H-terminated Si(100)-(2×1) (one H per dimer atom), surface Si atom (bonded to 3 Si, and to C of the adsorbate; 0.6 Å below the adsorbate-free surface's top heavy atom; one of 2 alike) beside intact adsorbed CH2, adsorbed at an areal density of 0.85/nm² / r2SCAN+rVV10 (remark: at best metastable, as a reacted form is lower; a bond of the surface opens) / shortest Si-Si bond distance 2.37 angstrom / longest Si–Si bond 2.43 angstrom / silicon–carbon bond distance to the adsorbate 1.93 angstrom